Simulation summary

Task: estimate the DFT-r2SCAN result for a (10-10) slab of Ba1 Pd3 Zn2 (P6/mmm).
Answer: work function Φ 2.53 eV

Q: What does r2SCAN+rVV10 give for a (10-11) slab of Al2 O6 Sr3 (R-3)?
A: The surface energy per unit area is 1.24 J/m².

Q: What does DD-RSH-CAM give for Cs1 K2 O8 P2 Sc1 (P-3m1)?
A: The bandgap calculated with the DD-RSH-CAM functional is 8.98 eV.

Q: What does r2SCAN+rVV10 give for a (100) slab of Al1 As3 Ba3 (Cmce)?
A: The surface energy per unit area is 0.50 J/m².

Task: estimate the DFT-r2SCAN result for Cr2 O6 U1 (P-31m).
Answer: D_calc 7.29 g cm⁻³, decomposition energy ΔEd (compound minus competing phases) -18 meV atom⁻¹ and cohesive energy of the solid 6.09 eV per atom
Experimentally, Cr2 O6 U1 (phase not stated) has a density of 7.31 g/cm³ (calculated from X-ray cell, powder X-ray diffraction).

Task: estimate the r2SCAN+rVV10 result for the (10-2) surface of Na6GaAs3 (P21/c).
Answer: surface energy per unit area 0.45 J/m²

Task: estimate the r2SCAN+U result for Mg2 O8 V3 (P63mc).
Answer: D_calc 3.99 g cm⁻³ and decomposition energy ΔEd (compound minus competing phases) 53 meV atom⁻¹

Q: What does DFT-r2SCAN give for Ga1 Sr3 Zn2 (C2/c)?
A: The ΔHf is -0.29 eV per atom.